DFT (r2SCAN) predicts that orthorhombic titanium orthosilicate (TiSiO$_4$) (space group Pnc2) has a lowest optical phonon at the zone centre (negative if imaginary) of 177.8 cm⁻¹, a mean lattice thermal conductivity at 300 K of 10.04 W/(m K) and a mean lattice thermal conductivity at 300 K with a single isotope of each element of 10.09 W/(m K).
DFT (PBEsol) gives rhombohedral CdMgSSe (space group R3m) (ε$_{biax}$ = +1.5% in the (0001) plane) a lowest optical phonon at the zone centre (negative if imaginary) of 31.91 cm⁻¹.
DFT (r2SCAN) gives L21 MnPd$_2$In (at p = 5 GPa) a lowest optical phonon at the zone centre (negative if imaginary) of 126.2 cm⁻¹.
hybrid DFT (HSE06) predicts that Gd3CsNa2S6 (space group C2/m) has a lowest optical phonon at the zone centre (negative if imaginary) of 52.32 cm⁻¹.
DFT (PBEsol) predicts that orthorhombic Fe$_5$Sn (space group Cmmm) has a lowest optical phonon at the zone centre (negative if imaginary) of 93.89 cm⁻¹.
DFT (PBEsol) gives CsRb3K2As2 (space group P3m1) (+2% uniaxial strain along [0001]) a lowest optical phonon at the zone centre (negative if imaginary) of 38.10 cm⁻¹.
hybrid DFT (HSE06) gives zinc-blende indium phosphide (+2% biaxial strain in (110), no Poisson relaxation) a lowest optical phonon at the zone centre (negative if imaginary) of 281.6 cm⁻¹.
optPBE-vdW gives tetragonal MgCoGe (space group P4/nmm) a lowest optical phonon at the zone centre (negative if imaginary) of 136.6 cm⁻¹.
vdW-DF2 predicts that hexagonal YPdP (space group P6$_3$/mmc) (ε$_{biax}$ = +3% in the (0001) plane) has a lowest optical phonon at the zone centre (negative if imaginary) of -60.06 cm⁻¹.
DFT (r2SCAN) gives cubic K$_2$NaAuF$_6$ (space group Fm$\bar{3}$m) (remark: doubtful: a missing or small moment may come from starting with too little spin, or none) a lowest optical phonon at the zone centre (negative if imaginary) of -261.9 cm⁻¹.
MACE-MPA-0 (machine-learned potential) gives AgSeO3 (space group P21/m) (+3% biaxial strain in the (001) plane) a lowest optical phonon at the zone centre (negative if imaginary) of -287.2 cm⁻¹.
SevenNet-l3i5 (machine-learned potential) predicts that trigonal YTlGeCl$_6$ (space group P312) has a lowest optical phonon at the zone centre (negative if imaginary) of -28.31 cm⁻¹.
hybrid DFT (HSE06) gives tetragonal Ba$_4$Ge$_3$O$_{10}$ (space group I4/mmm) (uniaxial [110] strain of +0.75%) a lowest optical phonon at the zone centre (negative if imaginary) of 65.57 cm⁻¹.
DFT (PBEsol) predicts that tetragonal Pd$_5$AgSi (space group P4/mmm) has a lowest optical phonon at the zone centre (negative if imaginary) of 83.31 cm⁻¹, a resistivity from phonons at 300 K (in the basal plane) of 5.424 μΩ cm, a resistivity from phonons at 300 K (along c) of 9.009 μΩ cm, an electron-phonon coupling constant λ of 0.193 and an electrons' mean free path at 300 K of 21.27 nm.
PET-OMat-S (machine-learned potential) gives tetragonal tetrapalladium sulfide (Pd$_4$S) (space group P$\bar{4}$2$_1$c) (uniaxial [100] strain of +1.2%) a lowest optical phonon at the zone centre (negative if imaginary) of 44.76 cm⁻¹.
r2SCAN+D3(BJ) predicts that Sb4O2S2TeSe (space group Cm) (-2% uniaxial strain along [010]) has a lowest optical phonon at the zone centre (negative if imaginary) of 35.68 cm⁻¹.